Calculated properties

Compound	Case	Theory	d(Ru_ads–Al_surf), shortest [angstrom]	d(C_ads–Ru_surf), shortest [angstrom]	d(C_ads–Al_surf), shortest [angstrom]	d(O_ads–Al_surf), shortest [angstrom]	Longest Ru-C bond length in the adsorbate [angstrom]	Longest C-O bond length in the adsorbate [angstrom]
Ru(CO)₅ adsorbed on the CH₃CH(CH₂)CH₃-precovered Al-terminated RuAl(100) surface (3.1 CH₃CH(CH₂)CH₃/nm²)	in-plane cell area 1.61 nm²	rev-vdW-DF2	2.70	2.06	2.20	1.96	2.11	1.44